First-principles data

Cs2PbSe2O8 in #166; DD-RSH-CAM; calculated band-gap energy: 7.1 eV
NaInS2 in #166, cell parameters taken from NaInSe2; HSEsol; calculated lowest direct bandgap: 2.459 eV
SnGe in Cm; LAK; calculated band-gap energy: 0.0 eV
Li2AuInCl6 in R3; HSE; calculated lowest direct bandgap: 3.369 eV
TaNbCo2Si2 in P-4m2; GGA-PBEsol; elastic modulus C33: 369.3 GPa; elastic modulus C44: 117.6 GPa; ν_H: 0.269; longitudinal wave velocity of the polycrystalline aggregate: 6.567 km/s; transverse elastic wave velocity in the polycrystal: 3.694 km/s; θ_D from the mean sound velocity: 502.6 K
Na2LiN9 in C2/m; GGA-PBEsol; m_h* (harmonic average over directions): 2.234 m0; maximum zone-centre phonon frequency ω_max of the modelled cell: 2183 1/cm; energy relative to the composition-weighted average of LiN3 and NaN3 in their C2/m forms: 7.727 meV/atom
ordered Sr0.5Ca0.5Sb2 in #2, ε_biax = -1% in the (001) plane; r²SCAN (remark: without LO-TO splitting); highest Γ-point phonon frequency: 176 1/cm
NiW3B4 in #8, [100]–[010] shear strain: +3.6%; HISS; calculated band-gap energy: 0.0 eV
ZrNbMoCu in #216; GGA-PBEsol; electron-phonon resistivity at 300 K: 28 uOhm cm
Ba3Zr2PbO9 in P-3m1; HSE06+BSE; ground-state direct-exciton binding energy: 0.717 eV; refractive index n at 589 nm with electron-hole interaction: 2.277
LaCoPoO6 in #149, ε_biax = +3% in the (0001) plane; PBEsol+U; calculated lowest direct bandgap: 1.478 eV
Sc2HfInC in #123; HSE; atomic volume: 18 A^3/atom